| Formula | Symmetry | System | Functional | Remark | Result |
|---|---|---|---|---|---|
| Sn on Ni's site in amorphous Ni60Nb40 | - | mean over sites | DFT-r2SCAN | a learned potential made the glass | Bader charge on the Sn atom -0.29 e; V_Bader(Sn) 18.8 Å³; magnetic moment of the tin atom, m(Sn) 0 μB; distance from Sn to its nearest neighbor 2.50 Å |
| non-crystalline InGaZnO4 bearing 6.9 surface OH groups per nm² | - | reaction O-H* + GaMe3 → O-GaMe2* + CH4 (first ligand exchange), lateral cell size 1.16 nm² | RPBE//r2SCAN+rVV10 | r2SCAN+rVV10 missed its lab check on barriers; one patch of a glass that a learned potential made | intrinsic activation energy (adsorbed state to transition state) 0.65 eV; ETS relative to the separated reactants 0.41 eV; back-reaction barrier from the surface-bound products 1.66 eV |
| cubic C1 Ti1 | #225 | nitrogen trapped by the carbon vacancy, vacancy creation plus N insertion beside 6 Ti, NH3 dissociating to supply N and give off H2, removed C at the pure element's chemical potential | r2SCAN+rVV10 on rescaled r2SCAN geometries | not checked against measurements | E_sol (no ZPE) -1.37 eV; heat of solution with the ZPE correction calculated in r2SCAN -1.79 eV |
| Zr2Al2O7 (amorphous) | - | reaction Zr-O + NH3 → Zr-NH2 + H-O of one molecule with one Zr-O bond, at one 2.02 Å bond picked as typical, with the attacked Zr bonded to 7 O, and the leaving O to 1 Al and 2 Zr at angles of 106° and 121° to the bond, before the molecule comes | r2SCAN+rVV10 | a learned potential made the glass | net Bader charge of the zirconium atom under attack 2.66 e; q_Bader(leaving O) -1.38 e |
| (2×1)-reconstructed silicon (100) surface with one bromine atom bonded to each dimer atom | - | one impact of a neutral 50 eV Ar atom, normal incidence aimed 0.93 Å from Br and 0.70 Å from Si, the first 2.1 Å above the top and the second at the top, slab at 0 K, at F_max on the projectile | r2SCAN molecular dynamics | one trajectory, not a mean | force on the incident particle 61.8 eV/Å; distance between the projectile and the nearest Br atom 1.50 Å; depth z of the projectile (z = 0 at the topmost host atom, z > 0 below) -3.00 Å; projectile kinetic energy 22.53 eV |
| monoclinic ZrO2 | - | Ru atom occupying a Zr lattice site, charge 0, spin 1, about C1 symmetry, nucleus: O with 3 Zr at 2.07 to 2.15 Å, 2.8 Å from the atom with the most spin | PBEsol on HSE06 geometries | - | a_iso(¹⁷O) -5.67 MHz; ¹⁷O anisotropic hfi parameter (A∥ − a)/2 -2.63 MHz; eQV_zz/h at the ¹⁷O nucleus 1.38 MHz; N↑ − N↓ in the atom's Voronoi cell 0.034 electrons |
| initially bare AlN(10-10), after adsorbing 2.2 Cl per nm² | - | 0.93 nm² cell | HSE06//r2SCAN+rVV10 | - | E_VBM − E_vac for the upper half of the slab -7.49 eV; LUMO energy of the top half of the slab with respect to the vacuum level -5.30 eV |
| amorphous multicomponent oxide with In, Ga and Zn cations in a mole ratio of 1:4:1 | - | O atom (neighbours Ga at 1.89 Å (which has 4 O), Ga at 1.98 Å (4 O), Ga at 1.98 Å (4 O), In at 2.57 Å (5 O); 2.51 Å from the defect) at an O vacancy (charge +2; the missing O was bonded to 2 In and 1 Ga; nearest metals Ga at 2.2 Å, In at 2.5 Å, In at 2.6 Å, Ga at 3.1 Å and In at 3.4 Å), broadening of 1 eV, energy axis shifted so the ZnO peak matches experiment | LAK with a full core hole on r2SCAN geometries | not checked against measurements; a learned potential made the glass | oxygen K-edge photoabsorption cross section at peak 1 of 2 1.29 Mb; peak absorption cross section at the oxygen K edge (2nd peak out of 2) 1.10 Mb |
| alpha-BeO | - | Fe atom occupying a Be lattice site, growth conditions chosen to minimise the dopant's formation energy, chemical potentials of 0 eV (Fe) and -3.06 eV (Be) referenced to the elements | r2SCAN with HSE06 band edges | an unsure finite-size correction; not checked against measurements | ΔEf(q = -3) with the Fermi energy at the VBM 26.60 eV; ΔEf(q = -4) with the Fermi energy at the VBM 36.54 eV |
| amorphous In-Ga-Zn oxide (In:Ga:Zn = 5:1:6) | - | O atom (bonded to 3 In and 1 Zn at 2.01 to 2.23 Å), defect-free, quenched sample 7 | r2SCAN with semicore states | such values missed their lab check; a learned potential made the glass | ¹⁷O quadrupolar coupling constant C_Q -2.23 MHz |
| amorphous ternary oxide containing gallium and zinc in a mole ratio of 1 to 1 | - | O atom (bonded to 1 Ga and 2 Zn; to 1 Ga and 3 Zn without the defect; 3.14 Å from the defect) at an O vacancy (charge 0; the missing O was bonded to 1 Ga and 3 Zn; nearest metals Zn at 1.4 Å, Zn at 1.8 Å, Zn at 2.1 Å, Ga at 2.2 Å and Ga at 3.5 Å) | DFT-r2SCAN | not checked against measurements; a learned potential made the glass; with the core hole its sign may differ | O 1s BE shift (initial state only) vs. mean O BE of the defect-free film -0.21 eV; initial-state oxygen 1s core-electron binding energy minus that of the same atom without the defect -0.44 eV |
| pristine Ta(110) | - | ordered monolayer of the phosphonic acid C4H11O3P (R-PO(OH)2 → RPO3* + H2, R = butyl), 4.35 molecules per square nanometre, with 1 in the computational cell | rev-vdW-DF2 | - | gauche defect count of the molecular tails 0 per cell; mean count of surface attachment bonds 3 per molecule; bond length ⟨r(O_mol–Ta_surf)⟩ 2.06 Å |
| Ge-I | - | B in an interstitial position, q = -1 | PBEsol (partly with r2SCAN force constants) + T-matrix | not checked against measurements; rough, as its electronic state depends on the k-points; the host's gap nearly or wholly closes in this functional; sensitive to a small gap between the defect's levels | lowest frequency of resonant phonon scattering, identified from phase shifts, sharp or broad 1.5 THz |
| bare anatase TiO2(101) | - | Ti atom (in C9H21O3Ti; bonded to 3 O, and to 2 O of the surface) of the adsorbed product of the step Ti(OiPr)4 → Ti(OiPr)3* + OiPr*, coverage 0.86 per nm² | HSE06 ΔSCF on r2SCAN+rVV10 geometries | not checked against measurements; the product may have lower forms; less sure for a transition metal in a compound | core-level Ti 2p3/2 binding-energy shift (relative to Ti bonded to 4 O in gaseous Ti(OiPr)4) 1.13 eV |
| non-crystalline Ta2O5 carrying 4.7 OH per nm² of surface | - | N atom (in C12H29N3Ta; bonded to 2 C and Ta; one of 2 alike) of the adsorbed product of the step O-H* + Ta(NtBu)(NEt2)3 → O-Ta(NtBu)(NEt2)2* + HNEt2, coverage 0.79 × 10¹⁴ cm⁻² | r2SCAN on r2SCAN+rVV10 geometries | one small patch, and a learned potential made the glass; the surface is metastable, as it has a lower form; the product may have lower forms | Bader atomic charge q(N) in the electronic ground state -1.26 e; N Bader charge (core-hole state, incl. hole charge) -1.18 e; adsorbate's uptake of Bader electrons in response to core ionisation (overstates the charge transfer) 0.14; full span of initial-state N 1s XPS shifts within the set of like atoms (highest − lowest) 0.07 eV |
| Ga vacancy near the interface of coherently strained Al0.5Ga0.5N on GaN(0001) | - | in Al0.5Ga0.5N, 3.5 Å from interface 2 (GaN (000-1), N face, against Al0.5Ga0.5N), 4 N neighbours | DFT-r2SCAN | one site in one model; one charge is only metastable; a broken-symmetry spin state; the same calculation in HSE06 missed its lab check | ε(+1/0) − E_VBM, GaN -0.15 eV |
| HfZrO4 | Pc | Y on Zr's site next to a vacancy of O, an ordered alloy, in its lowest form at each charge | DD-r2SCAN | the supercell may bias an open shell's anisotropy; not checked against measurements | minimum principal component of the elastic dipole tensor for q = 0 (positive = expansive) 3.6 eV; second-largest principal component of the elastic dipole tensor for charge state 0 (positive if the defect expands the lattice) 4.8 eV; largest principal value of the elastic dipole tensor in charge state 0 (positive for lattice expansion) 7.4 eV |
| homogeneous gas-phase protolytic reaction between NbClF4 and HCl producing NbCl2F3 and HF | - | - | CCSD(T)//ωB97X-D3(BJ) | the same calculation in ωB97M-V missed its lab check on activation energies; the saddle lies below the separated products; its basis overbinds saddles with such heavy atoms, so the barrier is probably too low | singlet TS enthalpy relative to isolated reactants (T = 298 K) 24.6 kJ/mol |
| surface reaction SiF3CH3* → CH3* + SiF3* on the Si termination of HfSi(210) indexed with b < c < a | - | - | optB88-vdW//rev-vdW-DF2 | the same calculation in rev-vdW-DF2 missed its lab check | intrinsic activation energy of the surface step, from the adsorbed reactant 1.03 eV; ETS relative to the gas-phase reactant 0.38 eV |
| CuAu-I ordered InGaAs2 | P-4m2 | Pd on Ga's site, an ordered alloy, in its lowest form at each charge | DFT-HSE06 | the spin is unsure; a charge isn't stable at this strain; not checked against measurements | ε(+1/0) − E_VBM at -2% biaxial (001) strain -0.005 eV; ε(+1/0) − E_VBM at +2% biaxial (001) strain -0.005 eV; defect level E(+1/0) − Ev in the most stable orientation, uniaxially stressed to -1% strain along [100] in the tetragonal setting -0.004 eV |
| gas-phase abstraction Ir(EtCp)(CO)2 + H → Ir(cyclo[C(CHCH3)CHCHCHCH])(CO)2 + H2 | - | - | transition-state theory with Eckart tunneling on r2SCAN-D4//ωB97X-D3(BJ) | not checked against measurements | log10 k at 100 °C (high-pressure limit, k in cm³ molecule⁻¹ s⁻¹) -10.5; log10 k at 200 °C (high-pressure limit, k in cm³ molecule⁻¹ s⁻¹) -10.5; log10 k at 300 °C (high-pressure limit, k in cm³ molecule⁻¹ s⁻¹) -10.5; log10 k at 400 °C (high-pressure limit, k in cm³ molecule⁻¹ s⁻¹) -10.5 |
| Sn-doped polar orthorhombic ZrO2 (Pca2₁) with Sn on 6.25% of cation sites | - | biaxially strained (-2%) (111) film, single Zr30Sn2O64 SQS, coherent polarization reversal, O-crossing path through Pbcm (cation planes traversed) | DFT (LDA) | not checked against measurements | polarisation switching barrier 112.9 meV per formula unit; reaction energy of polarization switching, E_final − E_initial, without dopant rearrangement -3.6 meV per formula unit; Ps along c (ΔP/2) 65.5 μC cm⁻² |
| GeSe2 (amorphous) | - | one H2O molecule, at the bottleneck in one periodic cell, closest contact 2.30 Å between H of the gas and Se of the glass, opening centred 1.84 Å from the nearest atom of the undisturbed structure | r2SCAN+rVV10 | not checked against measurements; a learned potential made the glass; a lower path may be missing | overall permeation barrier along the optimal minimum-energy path (MEP) through the glass, referenced to the isolated gas species 0.01 eV; diffusion energy barrier ΔE_diff (top of the easiest pathway through the glass, with the lowest-energy site as zero) 0.54 eV; permeation-barrier zero-point correction ΔE_ZPE 0.06 eV |
| the gas-phase ligand exchange Ru(MeCp)2 + Al(CH3)3 → Ru(MeCp)(CH3) + Al(MeCp)(CH3)2 | - | - | ωB97M-V//ωB97X-D3(BJ) | - | transmission coefficient κ (Eckart tunneling, highest TS, 100 °C) 1; transmission coefficient κ (Eckart tunneling, highest TS, 200 °C) 1; transmission coefficient κ (Eckart tunneling, highest TS, 300 °C) 1; transmission coefficient κ (Eckart tunneling, highest TS, 400 °C) 1 |